Computed values

With MS-B86bl, we obtain for HfZrTaSe6 [R3] (remark: doubtful: it includes the strain energy of another functional's geometry) an enthalpy of mixing ΔH_mix from the R-3 end members Zr2TaSe6 and Hf2TaSe6 of -0.166 meV per atom.